Simulation summary

crystal; space group; case; functional; remark; result
monoclinic HfO2; P21/c, No. 14; iron interstitial, total magnetic moment 3 μB for q = +3 and 4 μB for q = +2; r2SCAN + one-dimensional multiphonon theory with HSE06 coupling; "the spin is unsure; a lower electronic state was found; the host also self-traps holes; the repulsion is overstated; such values missed their lab check badly, and real capture can be far faster"; direct multiphonon-emission cross section for valence-band hole capture at 300 K, q = +2 4.6e-20 cm²
MgO; -; tin on the magnesium site, total magnetic moment 0 μB for q = +2 and 1 μB for q = +1; HISS + one-dimensional multiphonon theory with HSE06 coupling; "one charge is never the lowest (negative U); from an extrapolated curve; near or past the s-wave limit, so it only shows fast capture; such values missed their lab check badly, and real capture can be far faster"; σ_n (direct multiphonon, 300 K, q = +2) 2.2e-12 cm²
rutile (TiO2); -; vanadium on the titanium site, total magnetic moment 1 μB for q = 0 and 2 μB for q = -1; DD-r2SCAN + one-dimensional multiphonon theory with HSE06 coupling; "depends on the cell's size; the host also self-traps holes; other routes probably dominate; depends on where the coupling is taken; such values missed their lab check badly, and real capture can be far faster"; direct multiphonon-emission cross section for valence-band hole capture at 300 K, q = -1 2.1e-20 cm²
β-Ga2O3; C2/m; Au on Ga's site, on the Ga site with 6 O neighbours at a mean 2.00 Å, net spin 1 μB at charge +1 and 0 μB at charge 0; DD-r2SCAN + one-dimensional multiphonon theory with HSE06 coupling; "the host also self-traps holes; depends on where the coupling is taken; such values missed their lab check badly, and real capture can be far faster"; direct multiphonon-emission cross section for valence-band hole capture at 300 K, q = 0 2.4e-20 cm²
β-Si3N4; P63/m, No. 176; carbon-vacancy pair (C_{N}–V_{N}), on N bonded to 3 Si at 1.74 Å on average and N bonded to 3 Si at 1.74 Å on average, magnetization 0 μB per cell at charge -2 and 1 μB per cell at charge -3; DD-r2SCAN + one-dimensional multiphonon theory with HSE06 coupling; "the pair isn't bound at some charges; the repulsion is overstated; depends on where the coupling is taken; such values missed their lab check badly, and real capture can be far faster"; σ_n (direct multiphonon, 300 K, q = -2) 2.8e-22 cm²
θ-Al2O3; C2/m, No. 12; magnesium on the aluminum site, 6-fold O-coordinated Al site, mean distance 1.93 Å, total magnetic moment 1 μB for q = 0 and 0 μB for q = -1; HSE06 + one-dimensional multiphonon theory; "from an extrapolated curve; near or past the s-wave limit, so it only shows fast capture; such values missed their lab check badly, and real capture can be far faster"; "direct multiphonon-emission cross section for valence-band hole capture at 300 K, q = -1 4.2e-12 cm²; direct multiphonon-emission cross section for valence-band hole capture at 150 K, q = -1 8.1e-12 cm²; direct multiphonon-emission cross section for valence-band hole capture at 450 K, q = -1 2.9e-12 cm²; hole capture coefficient C_p at 300 K by direct multiphonon capture, initial charge state -1 1.9e-05 cm³/s; apparent activation energy E_σ for hole capture at charge -1, from the cross-section near 300 K -0.02 eV"
wurtzite GaN; P63mc; S on N's site next to a vacancy of Ga, net spin 2 μB at charge 0 and 1 μB at charge -1; r2SCAN + one-dimensional multiphonon theory with HSE06 coupling; "from an extrapolated curve; such values missed their lab check badly, and real capture can be far faster"; σ_n (direct multiphonon, 300 K, q = 0) 4e-21 cm²
ZrHfO4; Pc, No. 7; sulfur on the oxygen site, O site, 2 Hf + 2 Zr neighbours at a mean 2.19 Å, net moment 1 μB at charge +5 and 0 μB at charge +4, metastable form at charge +5; DD-r2SCAN + one-dimensional multiphonon theory with HSE06 coupling; "it has rearranged away from the named sites; one charge is never the lowest (negative U); an unsure charge correction; a lower structure may be missing; the host also self-traps holes; the repulsion is overstated; such values missed their lab check badly, and real capture can be far faster"; direct multiphonon-emission cross section for valence-band hole capture at 300 K, q = +4 1.3e-21 cm²
3C-SiC; F-43m; interstitial Si, net spin 1 μB at charge +1 and 0 μB at charge 0; DD-r2SCAN + one-dimensional multiphonon theory with HSE06 coupling; "one charge is never the lowest (negative U); from an extrapolated curve; other routes probably dominate; such values missed their lab check badly, and real capture can be far faster"; direct multiphonon-emission cross section for valence-band hole capture at 300 K, q = 0 1.7e-23 cm²
ZnGaInO4; P2/m, No. 10; hafnium-vacancy pair (Hf_{In}–V_{Ga}), ordered cation arrangement, at the In site with 6 O nearest neighbours, mean distance 2.19 Å, net magnetization 2 μB in charge state 0 and 1 μB in charge state -1; r2SCAN + one-dimensional multiphonon theory with HSE06 coupling; "one charge is never the lowest (negative U); near or past the s-wave limit, so it only shows fast capture; depends on where the coupling is taken; such values missed their lab check badly, and real capture can be far faster"; direct multiphonon-emission cross section for valence-band hole capture at 300 K, q = -1 1.3e-13 cm²
Si; -; indium-tin pair (In_{Si}–Sn_{Si}), total magnetic moment 1 μB for q = 0 and 0 μB for q = -1; HISS + one-dimensional multiphonon theory with HSE06 coupling; "the pair isn't bound at some charges; from an extrapolated curve; other routes probably dominate; such values missed their lab check badly, and real capture can be far faster"; direct multiphonon-emission cross section for valence-band hole capture at 300 K, q = -1 1.3e-15 cm²
wurtzite ZnO; P63mc; Ga on Zn's site next to a vacancy of O, net spin 1 μB at charge +2 and 0 μB at charge +1; DD-r2SCAN + one-dimensional multiphonon theory with HSE06 coupling; "one charge is never the lowest (negative U); the pair isn't bound at some charges; such values missed their lab check badly, and real capture can be far faster"; σ_n (direct multiphonon, 300 K, q = +2) 1.7e-14 cm²
rutile SnO2; -; tin vacancy, total magnetic moment 1 μB for q = -3 and 0 μB for q = -4; HISS + one-dimensional multiphonon theory with HSE06 coupling; "an unsure charge correction; such values missed their lab check badly, and real capture can be far faster"; σ_n (direct multiphonon, 300 K, q = -3) 3.3e-20 cm²
ZnSe; -; selenium-on-zinc antisite defect, total magnetic moment 1 μB for q = +1 and 0 μB for q = 0; HISS + one-dimensional multiphonon theory with HSE06 coupling; "from an extrapolated curve; such values missed their lab check badly, and real capture can be far faster"; direct multiphonon-emission cross section for valence-band hole capture at 300 K, q = 0 6.8e-16 cm²
monoclinic ZrO2; P21/c; Ni on Zr's site, net spin 1 μB at charge +1 and 2 μB at charge 0; HISS + one-dimensional multiphonon theory with HSE06 coupling; "the same atoms are lower as another defect; a lower electronic state was found; the host also self-traps holes; such values missed their lab check badly, and real capture can be far faster"; direct multiphonon-emission cross section for valence-band hole capture at 300 K, q = 0 4.1e-16 cm²
bixbyite In2O3; -; vacancy-vacancy pair (V_{In}–V_{O}), 6-fold O-coordinated In site, mean distance 2.19 Å, total magnetic moment 1 μB for q = 0 and 0 μB for q = -1; HSE06 + one-dimensional multiphonon theory; "one charge is never the lowest (negative U); the host also self-traps holes; from an extrapolated curve; near or past the s-wave limit, so it only shows fast capture; such values missed their lab check badly, and real capture can be far faster"; "direct multiphonon-emission cross section for valence-band hole capture at 300 K, q = -1 3.8e-14 cm²; direct multiphonon-emission cross section for valence-band hole capture at 150 K, q = -1 4.8e-14 cm²; direct multiphonon-emission cross section for valence-band hole capture at 450 K, q = -1 3.7e-14 cm²; hole capture coefficient C_p at 300 K by direct multiphonon capture, initial charge state -1 2e-07 cm³/s; apparent activation energy E_σ for hole capture at charge -1, from the cross-section near 300 K 0.00 eV"
α-quartz SiO2; P3221, No. 154; carbon-lithium pair (C_{O}–Li_{i}), total spin moment of 2 μB in the +1 charge state and 1 μB in the 0 charge state, with a metastable structure in the 0 charge state; r2SCAN + one-dimensional multiphonon theory with HSE06 coupling; "the pair isn't bound at some charges; other routes probably dominate; such values missed their lab check badly, and real capture can be far faster"; σ_n (direct multiphonon, 300 K, q = +1) 1e-23 cm²
hexagonal La2O3; -; silicon on the lanthanum site, total spin moment of 1 μB in the 0 charge state and 0 μB in the -1 charge state, with a metastable structure in the 0 charge state; r2SCAN + one-dimensional multiphonon theory with HSE06 coupling; "one charge is never the lowest (negative U); the host also self-traps holes; other routes probably dominate; such values missed their lab check badly, and real capture can be far faster"; direct multiphonon-emission cross section for valence-band hole capture at 300 K, q = -1 4.5e-21 cm²
GaP; -; phosphorus vacancy, total magnetic moment 0 μB for q = +1 and 1 μB for q = 0; HSE06 + one-dimensional multiphonon theory; "one charge is never the lowest (negative U); from an extrapolated curve; such values missed their lab check badly, and real capture can be far faster"; "direct multiphonon-emission cross section for valence-band hole capture at 300 K, q = 0 4.3e-20 cm²; direct multiphonon-emission cross section for valence-band hole capture at 150 K, q = 0 3.3e-23 cm²; direct multiphonon-emission cross section for valence-band hole capture at 450 K, q = 0 1.6e-18 cm²; hole capture coefficient C_p at 300 K by direct multiphonon capture, initial charge state 0 6.1e-13 cm³/s; apparent activation energy E_σ for hole capture at charge 0, from the cross-section near 300 K 0.26 eV"
rutile GeO2; P42/mnm, No. 136; iron on the germanium site, total spin moment of 4 μB in the 0 charge state and 5 μB in the -1 charge state, with a metastable structure in the 0 charge state; HSE06 + one-dimensional multiphonon theory; "from an extrapolated curve; other routes probably dominate; such values missed their lab check badly, and real capture can be far faster"; "direct multiphonon-emission cross section for valence-band hole capture at 300 K, q = -1 3.7e-21 cm²; direct multiphonon-emission cross section for valence-band hole capture at 150 K, q = -1 7.6e-21 cm²; direct multiphonon-emission cross section for valence-band hole capture at 450 K, q = -1 2.3e-21 cm²; hole capture coefficient C_p at 300 K by direct multiphonon capture, initial charge state -1 3.8e-14 cm³/s; apparent activation energy E_σ for hole capture at charge -1, from the cross-section near 300 K -0.03 eV"
zinc-blende SiGe; -; boron-vacancy pair (B_{Si}–V_{Si}), ordered compound, not a random alloy, M_tot(q = -1) = 2 μB, M_tot(q = -2) = 1 μB; r2SCAN + one-dimensional multiphonon theory with HSE06 coupling; "the spin is unsure; the pair isn't bound at some charges; from an extrapolated curve; other routes probably dominate; such values missed their lab check badly, and real capture can be far faster"; direct multiphonon-emission cross section for valence-band hole capture at 300 K, q = -2 1.7e-19 cm²
zinc-blende GaAs; F-43m; O on As's site next to a vacancy of As, net spin 1 μB at charge +1 and 0 μB at charge 0, in a metastable form at charge +1; HISS + one-dimensional multiphonon theory with HSE06 coupling; "one charge is never the lowest (negative U); one vibration describes it poorly; from an extrapolated curve; such values missed their lab check badly, and real capture can be far faster"; direct multiphonon-emission cross section for valence-band hole capture at 300 K, q = 0 7.9e-15 cm²